Computed values

amorphous germanium-selenium-sulfur (28 at.% Ge, 53 at.% Se and 19 at.% S) by r2SCAN+rVV10 (remark: a learned potential made the glass) → ρ 3.766 g/cm^3, Young's modulus (Y) 13.6 GPa, mean coordination number ⟨r⟩ 2.56, bond length averaged over all bonds 2.334 Å, E_form -0.191 eV per atom